Computed values

[rVV10] C2H6N4O2 [P21/c]: harmonic average of the effective mass of holes over crystal directions = 3.783 mₑ
[rSCAN] Hg3Mg5S7Se [P3m1, #156], -2% equibiaxial strain in (0001): harmonic average of the effective mass of holes over crystal directions = 0.507 mₑ
[HSE06 hybrid DFT] C14 Mo2Co3Si, in the Mn2Co3Si lattice: density of states within about 0.4 eV of the Fermi energy = 0.615 states/eV per atom
[r2SCAN meta-GGA] Nb-Cr compound Nb3Cr5 [Im-3m, #229]: density of states within about 0.2 eV of the Fermi energy = 0.642 states/eV per atom
[LDA (VWN)] tin telluride SnTe3 [Cmcm, #63]: density of states within about 0.2 eV of the Fermi energy = 0.579 states/eV per atom
[DFT (PBEsol)] tin cadmium telluride SnCd4Te5 [R3m, #160]: heat of formation = -0.28 eV per atom
[r2SCAN meta-GGA] Ta-Nb-W compound Ta4NbW5 [P4/mmm, #123]: mean atomic volume = 16.8 Å³ per atom
[DFT-LDA] IrAlCoCu [P3m1]: density of states within about 0.2 eV of the Fermi energy = 0.929 states/eV per atom, avg. Fermi velocity vF = 2.182 10⁵ m/s, spin polarization near EF = 18.70 %, max. atomic spin moment ms = 0.548 Bohr magnetons
[SevenNet-0 (machine-learned potential)] lithium tantalum bismuth oxide Li2TaBiO6 [R3, #146], strained +4.5% in shear between [0001] and [11-20]: strain energy = 5.045 meV atom⁻¹, shear stress σs = 3.098 GPa
[WC] Pd-Mn-Ga compound Pd2MnGa [Fm-3m, #225], pressure: 10 GPa: magnetic moment = 1.03 μB/atom
[DD-r²SCANH] spinel Ni2GeO4, pressure: 2.5 GPa: strong optical absorption onset E_onset at 10 μm⁻¹ = 4.325 eV, optical reflectance for 589 nm light = 11.66 %, n at 589 nm = 2.037, extinction coefficient κ (λ = 589 nm) = 0.000, n at 193 nm = 2.622, extinction coefficient κ (λ = 193 nm) = 0.471
[DFT (PBEsol)] Mn2PdNiSb2 [R3m], +2% biaxial strain in the (0001) plane: density of states within about 0.2 eV of the Fermi energy = 0.280 states/eV per atom, spin polarization near EF = 74.13 %, max. atomic spin moment ms = 3.779 Bohr magnetons, strain energy = 7.504 meV atom⁻¹, average in-plane normal stress (+ tensile, − compressive) = 3.404 GPa